Crystal  Symmetry  Method  Result
ZnC$_8$O$_4$F$_4$·4H$_2$O  #2  r²SCAN+rVV10  C$_{11}$ 48.9 GPa; C$_{12}$ 26.2 GPa; C$_{13}$ 31.1 GPa; C$_{22}$ 52.8 GPa; C$_{23}$ 23.5 GPa; C$_{33}$ 63.2 GPa
AgCuTiS$_3$  #11  DFT-r2SCAN  C$_{44}$ 28.3 GPa; C$_{55}$ 22.7 GPa; C$_{66}$ 3.5 GPa; C$_{15}$ -3.4 GPa; C$_{25}$ 1.5 GPa; C$_{35}$ 24.4 GPa
GdSiO  #166  DFT-r2SCAN  C$_{11}$ 207 GPa; C$_{12}$ 81.7 GPa; C$_{13}$ 53.2 GPa; C$_{33}$ 192 GPa; C$_{44}$ 67.5 GPa; C$_{14}$ 6.4 GPa
Sc$_2$NiAs  #38  DFT-r2SCAN  C$_{11}$ 185 GPa; C$_{12}$ 79.0 GPa; C$_{13}$ 81.3 GPa; C$_{22}$ 174 GPa; C$_{23}$ 58.8 GPa; C$_{33}$ 199 GPa
HfZr5Zn6  Cmmm  DFT-r2SCAN  C$_{11}$ 205 GPa; C$_{12}$ 46.6 GPa; C$_{13}$ 97.5 GPa; C$_{22}$ 205 GPa; C$_{23}$ 97.8 GPa; C$_{33}$ 155 GPa
ScCo2Zn  Cmcm  DFT-r2SCAN  C$_{44}$ 16.7 GPa; C$_{55}$ 51.7 GPa; C$_{66}$ 29.8 GPa
BiO(NO$_3$)  #54  r²SCAN+rVV10  C$_{44}$ 25.5 GPa; C$_{55}$ 29.9 GPa; C$_{66}$ 40.2 GPa
Cr$_3$Rh$_7$  #12  DFT-r2SCAN  C$_{46}$ -0.4 GPa
LiYb$_2$Cl$_5$  #15  DFT-r2SCAN  C$_{11}$ 54.5 GPa; C$_{12}$ 29.2 GPa; C$_{13}$ 31.7 GPa; C$_{22}$ 57.9 GPa; C$_{23}$ 29.7 GPa; C$_{33}$ 69.4 GPa
GeSbF$_5$  #1  r²SCAN+rVV10  C$_{45}$ -0.4 GPa; C$_{46}$ 1.0 GPa; C$_{56}$ 1.5 GPa
VRu$_3$P$_2$  #26  DFT-r2SCAN  C$_{44}$ 94.9 GPa; C$_{55}$ 125 GPa; C$_{66}$ 116 GPa
FeSi  P21/c  DFT-r2SCAN  C$_{46}$ 3.7 GPa
La$_2$Pd$_8$B  #38  DFT-r2SCAN  C$_{11}$ 208 GPa; C$_{12}$ 112 GPa; C$_{13}$ 85.4 GPa; C$_{22}$ 159 GPa; C$_{23}$ 123 GPa; C$_{33}$ 171 GPa
NaC$_3$H$_2$O$_3$N$_3$·H$_2$O  #2  r²SCAN+rVV10  C$_{44}$ 24.1 GPa; C$_{55}$ 12.3 GPa; C$_{66}$ 9.9 GPa; C$_{14}$ 3.5 GPa; C$_{15}$ -4.0 GPa; C$_{16}$ -0.8 GPa
Cu$_2$AlSeS$_2$  #9  DFT-r2SCAN  C$_{44}$ 17.4 GPa; C$_{55}$ 25.6 GPa; C$_{66}$ 31.6 GPa; C$_{15}$ 10.7 GPa; C$_{25}$ -11.0 GPa; C$_{35}$ -1.3 GPa
C$_{40}$H$_{24}$F$_4$N$_2$O$_8$Rh$_2$  #2  r²SCAN+rVV10  C$_{45}$ -0.4 GPa; C$_{46}$ -0.7 GPa; C$_{56}$ 0.7 GPa